Simulation summary

PtSe<sub>2</sub>(0001) (P-3m1)/NaH(100) (Fm-3m) junction by r2SCAN+rVV10 (remark: this method failed a lab check: work of separation) -> work of separation 0.298 J m⁻²
TiO<sub>2</sub>(101) (P4<sub>2</sub>/mnm)/Ca<sub>2</sub>GeO<sub>4</sub>(100) (Pnma) junction by r2SCAN+rVV10 -> work of separation 0.833 J m⁻², shortest film–substrate distance 1.94 Å, interface dipole 2.90 eV